Cu3Pt2 (R-3m, rhombohedral) | r²SCAN | maximum ρλ over the transport axes: 14.4 ×10⁻¹⁶ Ω m²
Al2Au12Ca5 (C2/m, monoclinic) | r²SCAN | maximum ρλ over the transport axes: 44.9 ×10⁻¹⁶ Ω m²
NiPtTe4 (P2/m, monoclinic) | r2SCAN+rVV10 | maximum ρλ over the transport axes: 19.8 ×10⁻¹⁶ Ω m²
Cu2PtZn (P4/mmm, tetragonal) | r²SCAN | maximum ρλ over the transport axes: 20.5 ×10⁻¹⁶ Ω m²
AgGa2In5 (Cmcm, orthorhombic) | r²SCAN | maximum ρλ over the transport axes: 14.0 ×10⁻¹⁶ Ω m²
Pd2Sc (C2/m, monoclinic) | r²SCAN | maximum ρλ over the transport axes: 17.7 ×10⁻¹⁶ Ω m²
AgAu2MgZn (P21/m, monoclinic) | r²SCAN | maximum ρλ over the transport axes: 15.7 ×10⁻¹⁶ Ω m²
Al2LaPd2 (P4/nmm, tetragonal) | r²SCAN | maximum ρλ over the transport axes: 34.4 ×10⁻¹⁶ Ω m²
Ag4CaMg2Zn (R-3m, rhombohedral) | r²SCAN | maximum ρλ over the transport axes: 14.3 ×10⁻¹⁶ Ω m²
Hf4PdZn (Cmmm, orthorhombic) | r²SCAN | maximum ρλ over the transport axes: 27.0 ×10⁻¹⁶ Ω m²
Sr2IrZn6 (P-3m1) | r²SCAN | maximum ρλ over the transport axes: 17.2 ×10⁻¹⁶ Ω m²
BiGe2Y5 (I4/mcm, tetragonal) | r²SCAN | maximum ρλ over the transport axes: 45.4 ×10⁻¹⁶ Ω m² | transport spin polarization: 48 %
Be2Mn (P63/mmc, hexagonal) | r²SCAN | maximum ρλ over the transport axes: 47.9 ×10⁻¹⁶ Ω m²
AuMg4PdRh2 (R-3m, rhombohedral) | r²SCAN | maximum ρλ over the transport axes: 18.5 ×10⁻¹⁶ Ω m²
CeMgSn (Pnma, orthorhombic) | r²SCAN | maximum ρλ over the transport axes: 98.0 ×10⁻¹⁶ Ω m² | transport spin polarization: 28 %
CaCo4Ge4Y (P4/mmm, tetragonal) | r²SCAN | maximum ρλ over the transport axes: 21.0 ×10⁻¹⁶ Ω m²
Co2Rh2Zr7 (Imm2, orthorhombic) | r²SCAN | maximum ρλ over the transport axes: 66.8 ×10⁻¹⁶ Ω m²
LaMgPd4Al2 (R-3m) | r²SCAN | maximum ρλ over the transport axes: 21.0 ×10⁻¹⁶ Ω m²
LaSn (Cmmm, orthorhombic) | r²SCAN | maximum ρλ over the transport axes: 25.3 ×10⁻¹⁶ Ω m²
ordered PtGe0.75Si0.25 (Pm, monoclinic) | r²SCAN | maximum ρλ over the transport axes: 23.0 ×10⁻¹⁶ Ω m²
Ba8Pt3Cu (R-3m) | r2SCAN+rVV10 | maximum ρλ over the transport axes: 40.0 ×10⁻¹⁶ Ω m²
ErZnGa (P63/mmc) | r²SCAN | maximum ρλ over the transport axes: 34.4 ×10⁻¹⁶ Ω m²
AgAlAu4 (Cmmm, orthorhombic) | r²SCAN | maximum ρλ over the transport axes: 12.2 ×10⁻¹⁶ Ω m²
FeNb3S6 (P6322) | r²SCAN | maximum ρλ over the transport axes: 144 ×10⁻¹⁶ Ω m²
Co3NiP2 (Pmc21, orthorhombic) | r²SCAN | maximum ρλ over the transport axes: 78.1 ×10⁻¹⁶ Ω m²
Bi3Ti13 (Amm2, orthorhombic) | r²SCAN | maximum ρλ over the transport axes: 50.9 ×10⁻¹⁶ Ω m² | transport spin polarization: 26 %
Y3InTe (P21/m) | r2SCAN+rVV10 | maximum ρλ over the transport axes: 68.3 ×10⁻¹⁶ Ω m²
Tl4TeSe5 (I4/m) | r2SCAN+rVV10 | maximum ρλ over the transport axes: 29.9 ×10⁻¹⁶ Ω m²
AuGeN2Ti4 (P-6m2, hexagonal) | r²SCAN | maximum ρλ over the transport axes: 48.5 ×10⁻¹⁶ Ω m²
AsMnPdPt4 (P4/mmm, tetragonal) | r²SCAN | maximum ρλ over the transport axes: 14.4 ×10⁻¹⁶ Ω m² | transport spin polarization: 40 %
AsBi2Hf4Sb (P-3m1, trigonal) | r²SCAN | maximum ρλ over the transport axes: 56.1 ×10⁻¹⁶ Ω m²
CoCuPt2Ti2Zn2 (P-4m2, tetragonal) | r²SCAN | maximum ρλ over the transport axes: 15.1 ×10⁻¹⁶ Ω m²